Calculated properties

A thin (001)-oriented layer of potassium sodium zinc selenide (KNaZnSe2) (thickness: approx. 8 Å, indexing: ordered cell, substitution: O for outermost Se) was studied in DFT (PBEsol), where its electron affinity equals 2.14 eV.
Within HSE06 hybrid DFT, Cu substituting for Al in Ta2AlC MAX phase (P63/mmc) (1 in 8) is found to have a substitution energy of 1.11 eV.
Within HSE06 hybrid DFT, indium incorporated on the zinc sublattice in rhombohedral Hg3ZnSTe3 (R3m) (1 in every 4 substituted) (remark: doubtful: it includes the strain energy of another functional's geometry) is found to have a substitution energy of 0.81 eV.
The (110) surface of TiRuRhIn (F-43m) (6.6 Å film) was studied in HISS, where its work function equals 4.22 eV.